r2SCAN run on Al3Ta (I4/mmm, #139), D0₂₂, isotropic in-plane tension of (110), free to relax along the normal finished: through-thickness strain at 0.8% equibiaxial strain = -0.2 %, through-thickness strain at 2% equibiaxial strain = -0.6 %, through-thickness strain at 4% equibiaxial strain = -1.0 %, through-thickness strain at 6% equibiaxial strain = -1.4 %, through-thickness strain at 8% equibiaxial strain = -1.8 %, through-thickness strain at 10% equibiaxial strain = -2.2 %
HSE06 on r2SCAN geometries run on amorphous In-Zn-O with In:Zn = 1:1, Zn atom (bonded to 4 O; 3.32 Å from the defect) at interstitial H (charge -1; as H on metal; nearest metals Zn at 1.7 Å, In at 1.9 Å, Zn at 2.9 Å, Zn at 3.3 Å and Zn at 3.4 Å) (remark: such values missed their lab check; a learned potential made the glass; usually not the lowest form at this charge; includes a lasting rearrangement of the glass) finished: ⁶⁷Zn quadrupole coupling constant (C_Q) = -18.5 MHz
r2SCAN run on monoclinic HfO2 (P21/c), C on O's site next to La on Hf's site, charge +3, on the O site with 3 Hf at 2.04 to 2.14 Å (remark: such values missed their lab check) finished: O 1s initial-state CLS (binding-energy scale, perfect-crystal reference) of one atom at a distance of 2.0 Å from the defect centre = 3.61 eV, initial-state O 1s core-level binding-energy shift relative to the perfect crystal (single atom 2.5 Å from the defect center, lower value of the 2 inequivalent sites at that distance) = 0.51 eV, O 1s BE shift vs. defect-free bulk in the initial-state approximation (single atom 2.5 Å from the defect centre, higher-valued of 2 environments at this distance) = 0.65 eV, O 1s initial-state CLS (binding-energy scale, perfect-crystal reference) of one atom at a distance of 2.6 Å from the defect centre = 0.98 eV, O 1s initial-state CLS (binding-energy scale, perfect-crystal reference) of one atom at a distance of 2.7 Å from the defect centre = 0.96 eV, initial-state O 1s core-level binding energy shift relative to pristine bulk for an atom 2.9 Å from the defect center (3rd highest value among 3 inequivalent site types at that distance) = 0.32 eV
ωB97X-D3(BJ) run on reactant complex of the gas-phase protolysis NiCp2 + CH3SH → Ni(CH3S)Cp + CpH, triplet spin state finished: entropy difference ΔS vs. free reactants (298 K, 1 bar) = -122.2 J/(mol K), sum of Hirshfeld charges on the atoms of the first reactant = 0.00 e, α minus β electron population on the first reactant's atoms = 2.00
r2SCAN+rVV10 run on p(2×2) buckled-dimer reconstruction of clean Si(100), band of the umbrella of CH3 bonded to N (mixed with the antisymmetric deformation of CH3 bonded to Si; 2 modes per cell) at the reacting site after the step SiMe3(NMe2) → SiMe3* + NMe2*, 1.2 nm² per periodic cell (remark: not checked against measurements; the product may have lower forms) finished: IR intensity per cell with the field normal to the surface = 2.5 km/mol
DD-PBE0 on r2SCAN geometries run on an extra Ge atom in amorphous silicon oxycarbide with 9% C and no H, mean over cells' lowest sites (remark: not checked against measurements; the glass is a bond-switching model; a charge between them is left out, as it didn't stay on the guest) finished: (2+/0) level relative to the valence band maximum = 3.65 eV
RPBE run on C segregant at the Σ3 (111)[1-10] STGB in bcc Ta, 1 solute atom per 0.76 nm² (remark: the same calculation in r2SCAN missed its lab check) finished: ΔE_seg for the lowest-energy segregation site, bulk Ta interstitial reference (negative = attractive) = -0.77 eV
HSE06 run on N on O's site near the interface of amorphous Al2O3 on amorphous InGa3Zn2O8, 2.5 Å into the amorphous InGa3Zn2O8 from interface 1, at a site bonded to 2 Ga + 2 Zn (remark: one site in one model) finished: net spin magnetic moment in charge state +5 = 0.00 Bohr magnetons, shortest bond distance from the N atom, to a neighbouring O, charge state +5 = 1.213 Å, IAO-based partial atomic charge on N at total charge +5 = 0.27 e
PBEsol run on α-cristobalite SiO2(101) surface with 4.9 single silanol groups per nm², band of the Si-O stretch of O bonded to Ga and Si (mixed with the Ga-O stretch of O bonded to Ga and Si; one mode per cell) at the reacting site before the step Ga-O-H* + HfCl4 → Ga-O-HfCl3* + HCl (earlier: GaMe3 binds at O-H and loses Me as CH4, then H2O replaces the grafted group's Me with OH, releasing CH4 (twice)), 1.6 nm² per periodic cell (remark: not checked against measurements; another conformer than in r2SCAN+rVV10; rough, from few k-points) finished: IIR per cell (in-plane, x + y) = 190 km/mol
RPBE run on C interstitial at the Al-terminated θ-CuAl2(001)–Ta-terminated WC-type TaN(0001) coincidence interphase boundary, area per solute 1.08 nm², supercell with 3:15 surface cells, rotation angle 15°, in-plane strains in TaN of 0.1% and -3.7% (remark: the same calculation in r2SCAN missed its lab check; an idealized interface, with no sites tried inside the TaN; the fracture surfaces are metastable; may depend strongly on the coverage; the conductor would break within itself first) finished: Rice-Wang embrittlement energy per solute atom, signed negative for embrittlers and positive for cohesion enhancers, solute ending up on the TaN fracture surface = -1.03 eV
r2SCAN run on alpha-Al2O3 (R-3c), C on Al's site next to La on Al's site, charge -2, C1 symmetry, local vibrational mode: the 2nd highest of 2, mainly a stretch of O-C finished: mode kinetic energy fraction on the defect C = 0.42, fractional contribution to the kinetic energy of the mode from one oxygen atom located 1.45 Å from the defect carbon = 0.24, fractional contribution to the kinetic energy of the mode from one oxygen atom located 1.41 Å from the defect carbon = 0.05, angle between the c axis and the displacement of the defect C atom = 77 degrees
optB88-vdW//rev-vdW-DF2 run on the reaction O2* → 2 O* on Rh(111) precovered with 9.9 CO per nm², 1.01 nm² cell (remark: not checked against measurements) finished: reaction energy relative to isolated adsorbed species, without coadsorbate interactions = -2.30 eV
HSE06 on r2SCAN+rVV10 geometries run on free-standing (011) slab of polar orthorhombic (Pca21) ZrO2 with 8 cation layers, c as the polar axis, 1 surface oxygen exchanged one-for-one for NH on each side per 38 Å² cell (remark: not checked against measurements) finished: ΔE_bulk of the parent phase relative to the m-phase (P21/c) = 62.7 meV per cation
PBEsol run on gold adatom on silver (100) (remark: the same calculation in r2SCAN+rVV10 missed its lab check on barriers) finished: lowest hopping diffusion barrier = 0.680 eV, energy barrier for the exchange mechanism with a surface atom = 0.642 eV
HSE06 on r2SCAN geometries run on amorphous In-Ga-Zn oxide (In:Ga:Zn = 5:1:3), O atom (bonded to 2 In and 2 Zn at 1.99 to 2.31 Å), defect-free, quenched sample 6 (remark: such values missed their lab check; a learned potential made the glass; the sign means little, as η is near 1) finished: C_Q(¹⁷O) = 2.77 MHz
r2SCAN+rVV10 run on zincblende AlN with 25% Dy cation substitution, no applied stress, one SQS realization with cell contents Al36Dy12N48 finished: effective coordination number (ECN) of Al = 4.0, average length of bonds to Al = 1.917 Å, effective coordination number (ECN) of Dy = 4.0, average length of bonds to Dy = 2.216 Å, effective coordination number (ECN) of N = 3.5, average length of bonds to N = 1.944 Å
transition-state theory with Eckart tunneling on r2SCAN-D4//ωB97X-D3(BJ) run on abstraction reaction RuCl4 + CH3 → RuCl3 + CH3Cl in the gas phase (remark: not checked against measurements; a ground state's spin is unsure; needs a change of spin, so may be far slower; another path, which needs no crossing of spins, may set the rate; overstated, as the saddle lies below the reactants) finished: log10 of the second-order rate constant (cm^3 molecule^-1 s^-1) for the S = 3/2 pathway at 100 °C in the infinite-pressure limit = -9.2, log10 of the second-order rate constant (cm^3 molecule^-1 s^-1) for the S = 3/2 pathway at 200 °C in the infinite-pressure limit = -9.2, log10 of the second-order rate constant (cm^3 molecule^-1 s^-1) for the S = 3/2 pathway at 300 °C in the infinite-pressure limit = -9.2, log10 of the second-order rate constant (cm^3 molecule^-1 s^-1) for the S = 3/2 pathway at 400 °C in the infinite-pressure limit = -9.2
CCSD(T)//ωB97X-D3(BJ) run on gas-phase dissociative ionization e⁻ + Ru(allyl)(CO)2 → Ru(allyl)(CO) + CO⁺ + 2 e⁻ (remark: not checked against measurements) finished: 0 K thermochemical limit for the reaction = 16.01 eV
CCSD(T)//ωB97X-D3(BJ) run on reaction Co(CO)2(NO)(PH3)(g) → Co(CO)2(NO)(g) + PH3(g) (remark: not checked against measurements; some of this molecule's thresholds have a large triples correction) finished: D_0 = 1.55 eV
RPBE-D3//r2SCAN+rVV10 run on EtOH adsorbed on fluorinated bixbyite In2O3(111), with 10.1 F per nm², coverage 0.56 per nm², intact (remark: not checked against measurements; one of several forms of this termination; a bond of the surface opens) finished: electronic adsorption energy ΔE_ads, exothermic negative = -1.15 eV
TASK run on interstitial H near the interface of orthorhombic Hf0.5Zr0.5O2(100) on amorphous Al2O3, 1.4 Å into the amorphous Al2O3 from interface 1, bonded to 1 O at charge +1, bonded to 1 Hf + 1 Zr at charge -1 (remark: one site in one model; a metastable level in HSE06; the H stays a proton, with its electrons on the stack's own atoms; its depth differs with its charge; the same calculation in HSE06 missed its lab check) finished: Fermi energy, from the orthorhombic Hf0.5Zr0.5O2 VBM, at which charge states +1 and 0 are equally stable = 4.96 eV, Fermi energy, from the orthorhombic Hf0.5Zr0.5O2 VBM, at which charge states 0 and -1 are equally stable = 2.44 eV
HSE06 ΔSCF on r2SCAN+rVV10 geometries run on hydroxylated hexagonal La2O3(0001), with 10.0 OH per nm², O atom (in CH4AlO; bonded to H and Al, and to La of the surface; accepting 2 H bonds from O) of the adsorbed product of the step O-AlMe2* + H2O → O-AlMe(OH)* + CH4 (earlier: AlMe3 monomer binds at O-H and loses Me as CH4), coverage 0.83 per nm² (remark: not checked against measurements; one of several forms of this termination; the surface is metastable, as it has a lower form; the product may have lower forms; a little less sure, as it converged slowly) finished: O 1s BE shift from O with 2 bonded H neighbors in H2O vapor = -4.03 eV
RPBE//rev-vdW-DF2 run on CH2CHCHCH2* + O* → CH2CHCHCH* + OH* on Ir(100) finished: activation barrier with respect to the separately adsorbed reactants = 1.12 eV
r2SCAN molecular dynamics run on bare InP(110), recoil ejection of P from the surface, kick 25° from the outward normal at a random open azimuth to the P atom, which has 3 P-In bonds to the surface and lies 0.01 Å below the highest atom, 1.47 nm² cell at 0 K, one trajectory after a recoil of 7.278 eV finished: P restoring force (t = 109.46 fs) = 0.51 eV/Å
LAK on r2SCAN geometries run on GaAs (F-43m) with Mn on 3.12% of the Ga sites (6.9×10²⁰ cm⁻³), periodic array of neutral dopants, at the undoped r2SCAN lattice, site symmetry -43m, no spin-orbit coupling (remark: the same calculation in HSE06 missed its lab check; the mass is rough, as the band is strongly mixed) finished: hole Drude effective mass = 0.475 m_e, Drude plasma frequency = 1.41 eV
B2GP-PLYP-D3(BJ)//ωB97X-D3(BJ) run on the gas-phase dissociation Zr(NMe2)3(SMe) → Zr(NMe2)2(SMe) + NMe2 (remark: not checked against measurements) finished: D_0 = 3.97 eV
HSE06 run on Aurivillius-phase SrBi2Ta2O9 (Cmc21), interstitial Pd (remark: a further charge may be stable; a lower state may be missing; this method missed its lab check) finished: most positive stable charge state = 4 e, lowest value of q among the stable charge states = 0.00 e
rev-vdW-DF2 with HSE06 band edges run on HfZrO4 (P21), interstitial K, an ordered alloy, with the pure elements as reservoirs (remark: a lower state may be missing; not checked against measurements) finished: formation energy (EF = Eg/2) = 5.39 eV, most stable charge state with the Fermi level at midgap = 1 e
LAK on r2SCAN geometries run on a-In–Ga–Zn–O with cation ratio In:Ga:Zn = 2:3:1, O atom (bonded to 1 In and 2 Ga; 3.32 Å from the defect) at an O vacancy holding two H (charge 0; as two H on metals; the missing O was bonded to 1 In and 2 Ga; nearest metals Ga at 1.8 Å, In at 2.2 Å, Ga at 2.4 Å, Ga at 3.4 Å and Ga at 3.8 Å) (remark: such values missed their lab check; a learned potential made the glass) finished: C_Q(¹⁷O) = 2.65 MHz
rev-vdW-DF2 run on outward diffusion of O at the Si-terminated C49-TiSi2(021) surface, axes a < c < b, the most weakly bound atom of an adsorbed layer of 9.8 O atoms/nm² (8 per cell), with the others left on the surface, from its most stable site up to 2.37 Å deep to that on the surface (remark: not checked against measurements; the real surface would probably be partly covered by its own adatoms; the layer reconstructs the surface, and other reconstructions may be lower; a whole plane shifted sideways, so it may depend on the slab's size; metastable, as a structure with another adatom moved lies over 1 eV lower; the highest saddle may be that of a move along the surface; not the effective barrier, as the route passes a lower minimum that would trap the atom) finished: saddle-point energy relative to the initial site, ZPE not included = 0.38 eV
HSE06 ΔSCF on r2SCAN+rVV10 geometries run on GaN(10-10) fully covered with Ga-NH2 and N-H groups (one NH2 per top Ga, one H per top N), surface N atom (bonded to 3 H and Ga; donating an H bond to N, donating an H bond to O; 0.1 Å above the adsorbate-free surface's top heavy atom) beside reacted acetic acid (split into C2H3O2 (with no bond to the surface) and H (on N)), surface concentration Γ = 1.01 nm⁻² (remark: its lab check passed, but had no case like this; other products may be lower) finished: binding energy Eb of the nitrogen 1s level with respect to the vacuum level of the surface without adsorbates (calibrated to one measured line) = 403.97 eV, N 1s CLS relative to the substrate component = 2.78 eV
optB86b-vdW on r2SCAN geometries run on NbSi2 (P6222), Pt migration by the vacancy mechanism, on Si's site, paired with a vacancy of Si (remark: the same calculation in r2SCAN missed its lab check) finished: activation energy for diffusion with a frozen-in vacancy concentration = 0.52 eV